Calculated properties

formula, space group, theory, crystal density [g/cm³], mean nearest-neighbour distance [Å], unit-cell edge length a [Å], lattice constant c [Å], mean Ni-site bond distance (CN = 6) [Å]
Ni2OS, R-3m, DFT (PBE), 6.157, 2.205, 3.151, 15.57, 2.236